Task: estimate the LDA result for WSSe bilayer in the midpoint stacking of AbA BcB and AbA CaC, layers S-W-Se (lower) and Se-W-S (upper) counted from the bottom (compressive normal stress of 8 GPa across the layers, letters run bottom to top, capital letters denote anions) (remark: not checked against measurements).
Answer: enthalpy relative to AbA BcB stacking 67.45 meV per unit cell and interlayer distance between facing atomic planes 2.756 angstrom